1. monoclinic gallium oxide, Ti(Ga)-H(i), charge +1, spin 1/2, on the Ga site with 6 O at a mean 2.00 Å, about C1 symmetry, nucleus: Ga with 4 O at 1.83 to 1.87 Å, 3.42 Å from the atom with the most spin: PBEsol on HSE06 geometries quadrupole coupling eQVzz/h of ⁶⁹Ga 16.3 MHz, net spin on the atom (in its Voronoi cell) 0.002 electrons
2. wurtzite gallium nitride, Zn(Ga)-F(i), charge -1, spin 1/2, about Cs symmetry, nucleus: Ga with 4 N at 1.95 to 1.96 Å, 2.68 Å from the atom with the most spin: PBEsol on HSE06 geometries quadrupole coupling eQVzz/h of ⁶⁹Ga 4.79 MHz, net spin on the atom (in its Voronoi cell) 0.001 electrons